Calculated properties

Calculations on PtSiS (space group R3) with r2SCAN+rVV10 yield a net spin moment of 0.00 μ_B/atom.